ZrSiO4 (space group I41/amd), temperature: 300 by r²SCAN → phonon thermal conductivity along the c axis at room temperature from r2SCAN Boltzmann transport calculations 23.72 W/(m·K), r2SCAN lattice thermal conductivity to linear CTE ratio κ_L/α at room temperature 7.39 MW/m; vs expt.: thermal conductivity = 4.05 W/(m K) (zircon, single crystal, along c, 311 K, natural mineral, high vacuum apparatus)
2H-GaSb, temperature: 300 by r²SCAN → phonon thermal conductivity along the c axis at room temperature from r2SCAN Boltzmann transport calculations 26.99 W/(m·K); vs expt.: GaSb (cubic, F-43m): thermal conductivity = 0.35 W/(cm K) (298 K)
chalcopyrite BeGeN2, temperature: 300 by r²SCAN → phonon thermal conductivity along the c axis at room temperature from r2SCAN Boltzmann transport calculations 88.31 W/(m·K)
CaTh2CuAs3Te (space group C2), temperature: 300 by r²SCAN → phonon thermal conductivity along the c axis at room temperature from r2SCAN Boltzmann transport calculations 1.09 W/(m·K)
BaCa2Sn3Te3O18 (space group P312), temperature: 300 by r²SCAN → phonon thermal conductivity along the c axis at room temperature from r2SCAN Boltzmann transport calculations 2.60 W/(m·K)
WMoS4 (space group Pmma), temperature: 300 by r2SCAN+rVV10 → phonon thermal conductivity along the c axis at room temperature from r2SCAN Boltzmann transport calculations 74.56 W/(m·K)
IrPS (space group Pmn21), temperature: 300 by r²SCAN → phonon thermal conductivity along the c axis at room temperature from r2SCAN Boltzmann transport calculations 45.35 W/(m·K)
CuAu-I GaAlAs2, temperature: 300 by r²SCAN → phonon thermal conductivity along the c axis at room temperature from r2SCAN Boltzmann transport calculations 38.72 W/(m·K); vs expt.: Al0.5Ga0.5As (alloy, F-43m): thermal conductivity = 11 W/(m K) (alloy)
In2GeTe (space group I-42d), temperature: 300 by r2SCAN+rVV10 → phonon thermal conductivity along the c axis at room temperature from r2SCAN Boltzmann transport calculations 4.84 W/(m·K)
Cs2Sr2SbAsO6 (space group P21), temperature: 300 by r²SCAN → phonon thermal conductivity along the c axis at room temperature from r2SCAN Boltzmann transport calculations 0.54 W/(m·K)
HgAl2SiAs4 (space group I-42m), temperature: 300, grain: 50 by r2SCAN+rVV10 → phonon thermal conductivity along the c axis at room temperature from r2SCAN Boltzmann transport calculations 7.23 W/(m·K), phonon thermal conductivity at 50 nm grain size normalized to the bulk value (r2SCAN with dispersion, 300 K) 40 %
ThAsH (space group P-6m2), temperature: 300 by r²SCAN → phonon thermal conductivity along the c axis at room temperature from r2SCAN Boltzmann transport calculations 21.69 W/(m·K)